First-principles data

ZnSiTe3, 2D form / revPBE / average DOS within approximately ±0.2 eV of the Fermi level: 0.353 states/eV per atom